{"formula": "Ga2SnTe", "sg": "I-42d", "case": "(101) surface plane, terminated by a half layer of Ga, with Te beneath", "xc": "r2SCAN+rVV10", "scalar surface stress ½ Tr f (positive if tensile) [N/m]": 1.4}
{"formula": "TaNiGa", "sg": "F-43m", "case": "(110) surface plane, terminated by a half layer of TaNiGa, with TaNiGa beneath", "xc": "r2SCAN", "scalar surface stress ½ Tr f (positive if tensile) [N/m]": 1.0}
{"formula": "Zr3Pd4", "sg": "R-3", "case": "(10-11) surface plane, terminated by a half layer of Pd, with Pd and Zr beneath", "xc": "r2SCAN", "scalar surface stress ½ Tr f (positive if tensile) [N/m]": 1.9}
{"formula": "BaPdAs", "sg": "P-6m2", "case": "(0001) surface plane, terminated by a half layer of Ba, with PdAs beneath", "xc": "r2SCAN+rVV10", "scalar surface stress ½ Tr f (positive if tensile) [N/m]": 0.2}
{"formula": "PdPb2", "sg": "I4/mcm", "case": "(211) surface plane, Pd-terminated, with Pb beneath", "xc": "r2SCAN", "scalar surface stress ½ Tr f (positive if tensile) [N/m]": 1.2}
{"formula": "TiS", "sg": "P63/mmc", "case": "(0001) surface plane, terminated by a half layer of S, with Ti beneath", "xc": "r2SCAN", "scalar surface stress ½ Tr f (positive if tensile) [N/m]": 0.9}
{"formula": "ReB2-type WB2", "sg": "P63/mmc", "case": "(10-10) surface, ending in WB2 over WB2", "xc": "r2SCAN", "scalar surface stress ½ Tr f (positive if tensile) [N/m]": -3.4}
{"formula": "SrGe2", "sg": "Pnma", "case": "(101) surface plane, Ge-terminated, with 3 Ge beneath", "xc": "r2SCAN", "scalar surface stress ½ Tr f (positive if tensile) [N/m]": 0.2}
{"formula": "CuZn2IrO6", "sg": "P21/c", "case": "(10-2) surface plane, terminated by a half layer of Cu, with O beneath", "xc": "r2SCAN", "scalar surface stress ½ Tr f (positive if tensile) [N/m]": -1.9}
{"formula": "Hf2Ag", "sg": "I4/mmm", "case": "(001) surface plane, terminated by a half layer of Ag, with Hf beneath", "xc": "r2SCAN", "scalar surface stress ½ Tr f (positive if tensile) [N/m]": 2.0}
{"formula": "Cu2ScO4", "sg": "C2/c", "case": "(110) surface plane, terminated by a half layer of Cu, with ScO beneath", "xc": "r2SCAN", "scalar surface stress ½ Tr f (positive if tensile) [N/m]": -0.2}
{"formula": "LaF3", "sg": "P63/mmc", "case": "(10-11) surface, ending in F over 2 F", "xc": "r2SCAN", "scalar surface stress ½ Tr f (positive if tensile) [N/m]": 1.1}
{"formula": "MnPd5S", "sg": "P4/mmm", "case": "(001) surface, ending in half a plane of S over 2 Pd", "xc": "r2SCAN", "scalar surface stress ½ Tr f (positive if tensile) [N/m]": 1.3}
{"formula": "AgBF4", "sg": "Pnma", "case": "(001) surface, ending in F over F and Ag", "xc": "r2SCAN", "scalar surface stress ½ Tr f (positive if tensile) [N/m]": 0.7}
{"formula": "BaAu", "sg": "Pnma", "case": "(101) surface, ending in Ba over BaAu", "xc": "r2SCAN", "scalar surface stress ½ Tr f (positive if tensile) [N/m]": 0.9}
{"formula": "Sb2S3", "sg": "P-1", "case": "(001) surface, ending in S over S and Sb", "xc": "r2SCAN+rVV10", "scalar surface stress ½ Tr f (positive if tensile) [N/m]": -0.1}
{"formula": "ScZrIn", "sg": "P63/mmc", "case": "(0001) surface plane, terminated by a half layer of Zr, with ScIn beneath", "xc": "r2SCAN", "scalar surface stress ½ Tr f (positive if tensile) [N/m]": 0.2}
{"formula": "monoclinic 6H-perovskite Ba3CaIr2O9", "case": "(001) surface plane, terminated by a half layer of BaO3, with Ir, BaO3, Ca, BaO3, Ir, BaO3 and Ir beneath", "xc": "r2SCAN", "scalar surface stress ½ Tr f (positive if tensile) [N/m]": -0.9}
{"formula": "LiBeAs", "sg": "P4/nmm", "case": "(100) surface, ending in LiBeAs over LiBeAs", "xc": "r2SCAN", "scalar surface stress ½ Tr f (positive if tensile) [N/m]": 0.3}
{"formula": "Y4N3", "sg": "R-3m", "case": "(01-111) surface, ending in Y over N", "xc": "r2SCAN+rVV10", "scalar surface stress ½ Tr f (positive if tensile) [N/m]": 2.0}
{"formula": "Ba2YInTe5", "sg": "Cmc21", "case": "(100) surface plane, terminated by a half layer of Ba2YInTe5, with Ba2YInTe5 beneath", "xc": "r2SCAN+rVV10", "scalar surface stress ½ Tr f (positive if tensile) [N/m]": 0.2}
{"formula": "CaCu5-type LaNi5", "sg": "P6/mmm", "case": "(10-11) surface plane, terminated by a half layer of Ni, with Ni and LaNi2 beneath", "xc": "r2SCAN", "scalar surface stress ½ Tr f (positive if tensile) [N/m]": 1.4}
{"formula": "CaSc2S3", "sg": "P-3m1", "case": "(0001) surface, ending in half a plane of Ca over S", "xc": "r2SCAN", "scalar surface stress ½ Tr f (positive if tensile) [N/m]": 1.3}
{"formula": "BiTeSe3", "sg": "P21/m", "case": "(102) surface plane, Te-terminated, with BiSe beneath", "xc": "r2SCAN+rVV10", "scalar surface stress ½ Tr f (positive if tensile) [N/m]": 0.7}